DFT results

La2O2(CO3) (lanthanum oxycarbonate) [No. 40], p-type transport | r²SCAN with spin–orbit coupling | absolute Seebeck coefficient S(T = 900 K) at doping level N = 1e+18 cm⁻³: 795 μV K⁻¹ | absolute Seebeck coefficient S(T = 900 K) at doping level N = 1e+19 cm⁻³: 597 μV K⁻¹ | absolute Seebeck coefficient S(T = 900 K) at doping level N = 1e+20 cm⁻³: 399 μV K⁻¹ | absolute Seebeck coefficient S(T = 900 K) at doping level N = 1e+21 cm⁻³: 204 μV K⁻¹
1T-titanium diselenide [No. 164], p-type transport | HSE06 with spin–orbit coupling | absolute Seebeck coefficient S(T = 900 K) at doping level N = 1e+18 cm⁻³: -15 μV K⁻¹ | absolute Seebeck coefficient S(T = 900 K) at doping level N = 1e+19 cm⁻³: -14 μV K⁻¹ | absolute Seebeck coefficient S(T = 900 K) at doping level N = 1e+20 cm⁻³: 3 μV K⁻¹ | absolute Seebeck coefficient S(T = 900 K) at doping level N = 1e+21 cm⁻³: 50 μV K⁻¹
Be2TeSe [No. 122], CB electrons | HSE06 with spin–orbit coupling | absolute Seebeck coefficient S(T = 900 K) at doping level N = 1e+18 cm⁻³: -616 μV K⁻¹ | absolute Seebeck coefficient S(T = 900 K) at doping level N = 1e+19 cm⁻³: -419 μV K⁻¹ | absolute Seebeck coefficient S(T = 900 K) at doping level N = 1e+20 cm⁻³: -228 μV K⁻¹ | absolute Seebeck coefficient S(T = 900 K) at doping level N = 1e+21 cm⁻³: -80 μV K⁻¹
Ba4BiAsO [No. 107], p-type transport | HSE06 with spin–orbit coupling | absolute Seebeck coefficient S(T = 900 K) at doping level N = 1e+18 cm⁻³: 375 μV K⁻¹ | absolute Seebeck coefficient S(T = 900 K) at doping level N = 1e+19 cm⁻³: 325 μV K⁻¹ | absolute Seebeck coefficient S(T = 900 K) at doping level N = 1e+20 cm⁻³: 152 μV K⁻¹ | absolute Seebeck coefficient S(T = 900 K) at doping level N = 1e+21 cm⁻³: 60 μV K⁻¹